Computed values

We ran RPBE-D3//r²SCAN+rVV10 on SiMe3(NHSiMe3) adsorbed on dried amorphous SiO2, with strained, exposed Si and 1.4 free OH per nm² (coverage 0.69 × 10¹⁴ cm⁻², molecular state) (remark: the same calculation in r2SCAN+rVV10 missed its lab check; one small patch, and a learned potential made the glass; the surface is metastable, as it has a lower form) and found that its adsorption energy (negative if bound) is -1.62 eV.